Simulation summary

crystal	system	functional	remark	result
dissociation of adsorbed Mo(CH₂CHCHCH₂)₃ into adsorbed Mo(CH₂CHCHCH₂)₂(CH₂CHCHCH) and H on Mo(110)	-	RPBE//rev-vdW-DF2	the barrier may be far too high, as the path may not begin at the reactant's lowest pose	activation barrier from the adsorbed reactant 3.29 eV; energy of the transition state relative to the gas-phase reactant 0.34 eV
dissociation of adsorbed SiHCl into adsorbed SiCl and H on Ni(111)	-	rev-vdW-DF2	this method missed its lab check; the saddle is mainly another motion than the bond's breaking	activation barrier from the adsorbed reactant 0.08 eV
dissociation of adsorbed HCOOH into adsorbed COOH and H on Ir(211)	-	RPBE//rev-vdW-DF2	the saddle is mainly another motion than the bond's breaking	activation barrier from the adsorbed reactant 0.21 eV; energy of the transition state relative to the gas-phase reactant -0.27 eV
the reaction star-C4* → CCC* + C* on Al-terminated Al3Ta(110)	star-C4: three bare carbon atoms around a fourth	RPBE//rev-vdW-DF2	-	activation barrier from the adsorbed reactant 1.13 eV
Al(CH₃)* dissociation into Al* and CH₃* on Co(0001)	-	optB88-vdW//rev-vdW-DF2	the same calculation in rev-vdW-DF2 missed its lab check	activation barrier from the adsorbed reactant 1.25 eV
formation of MoF* and N* from MoNF* on the Mo/N-terminated β-Mo₂N(001) slab	-	optB88-vdW//rev-vdW-DF2	the same calculation in rev-vdW-DF2 missed its lab check; the surface itself rearranges	activation barrier from the adsorbed reactant 0.95 eV
the reaction CH3CHCHC* → CH2CHCHC* + H* on Ru(10-11)	-	optB88-vdW//rev-vdW-DF2	the same calculation in rev-vdW-DF2 missed its lab check	activation barrier from the adsorbed reactant 0.40 eV
reaction cyclo[CH2CH2CH2CH2CH2]* → cyclo[CH2CH2CH2CH2CH]* + H* on Si-terminated TiSi(210) (axes b < c < a)	-	r2SCAN+rVV10//rev-vdW-DF2	the same calculation in rev-vdW-DF2 missed its lab check	activation barrier from the adsorbed reactant 1.00 eV; energy of the transition state relative to the gas-phase reactant 0.45 eV
the reaction Ti(N(CH3)2)(NH)* → Ti(NH)* + N(CH3)2* on N/Ti-terminated TiN(100)	-	optB88-vdW//rev-vdW-DF2	the same calculation in rev-vdW-DF2 missed its lab check; an earlier saddle may be higher	activation barrier from the adsorbed reactant 1.68 eV
Al(CH₃)₂Cl* dissociation to Al(CH₃)Cl* and CH₃* on the Al-terminated θ-CuAl₂(001) surface at a precoverage of 6.8 CH₃ nm⁻²	surface cell area 1.46 nm²	optB88-vdW//rev-vdW-DF2	the same calculation in rev-vdW-DF2 missed its lab check on clean surfaces' barriers; the surface itself rearranges; the layer rearranges into a higher form than its reference, and a lower one may exist	activation barrier from the adsorbed reactant 1.43 eV; energy of the transition state relative to the gas-phase reactant 0.74 eV
reaction Ir(CH3CH(CH2)CH3)(CO)3* → Ir(CH3C(CH2)CH3)(CO)3* + H* on Al/Ir-terminated IrAl(110)	-	r2SCAN+rVV10//rev-vdW-DF2	the same calculation in rev-vdW-DF2 missed its lab check; further bonds break past the saddle	activation barrier from the adsorbed reactant 0.74 eV
elementary step SiH₂F₂* → SiHF₂* + H* on the Ni-terminated (100) surface of δ-Ni₂Si (axes b < a < c)	-	rev-vdW-DF2	this method missed its lab check; it probably has a faster way to split	activation barrier from the adsorbed reactant 0.12 eV; energy of the transition state relative to the gas-phase reactant -1.65 eV
dissociation of adsorbed SiCl₂F into SiClF* and Cl* on Si-terminated C54 TiSi₂(111)	-	rev-vdW-DF2	this method missed its lab check; the saddle has no imaginary mode on a rigid slab	activation barrier from the adsorbed reactant 0.23 eV
CH₃CCH(a) → CH₃CC(a) + H(a) on Al₃Sc(111)-Al/Sc	-	RPBE//rev-vdW-DF2	-	activation barrier from the adsorbed reactant 1.45 eV; energy of the transition state relative to the gas-phase reactant 0.02 eV
CH₃NH₂* → CH₃* + NH₂* on W(110)	-	r2SCAN+rVV10//rev-vdW-DF2	the same calculation in rev-vdW-DF2 missed its lab check; only an estimate, as no saddle converged	activation barrier from the adsorbed reactant 1.12 eV; energy of the transition state relative to the gas-phase reactant -0.42 eV
reaction Co(Cp)* → Co(cyclo[CCHCHCHCH])* + H* on Co/Si-terminated CoSi(100) precovered with 13.7 Si per nm²	surface cell area 1.17 nm²	optB88-vdW//rev-vdW-DF2	the same calculation in rev-vdW-DF2 missed its lab check on clean surfaces' barriers; the surface itself rearranges; the layer rearranges into a higher form than its reference, and a lower one may exist	activation barrier from the adsorbed reactant 1.91 eV